Simulation summary

compound; symmetry; system; experimental value; method; remark; E_vac − EF [eV]
epsilon-iron monosilicide(001); P2₁3; 4.4 Å film; -; PBEsol; doubtful; 4.64
PdSnZr(110); F4̄3m; 11.2 Å film; -; PBE; -; 4.05
WMoSi4; C2/m; (100) surface, 3.9 Å film; -; PBE; -; 4.47
Pd; Fm-3m; (001) surface, 9.7 Å film; Pd (Fm-3m): work function 4.99 eV (value at 0 K, vacuum thermionic emission); PBEsol; -; 5.21